Compound  Symmetry  Method  Interband ε2 (0.5 eV)  Interband ε2 (0.75 eV)  Interband ε2 (1 eV)  Interband ε2 (1.25 eV)  Interband ε2 (1.5 eV)  Interband ε2 (2 eV)
Y3Ru  #63  r²SCAN  57  41  40  26  22  19
Mg5InBi4  C2/m  r²SCAN+rVV10  3.6  5.1  8.5  9.1  12  26